Calculated properties

* rutile tin dioxide (space group P4₂/mnm), vacancy on the tin sublattice (V_{Sn}), charge -3, spin 1/2, about C1 symmetry, nucleus: Sn with 6 O at 1.93 to 2.12 Å, 2.1 Å from the atom with the most spin: DD-PBE0 on HSE06 geometries (remark: the isotropic part lacks core polarization) isotropic ¹¹⁹Sn hyperfine coupling a 155 MHz, axial ¹¹⁹Sn hyperfine coupling b (A∥ = a + 2b) 5.99 MHz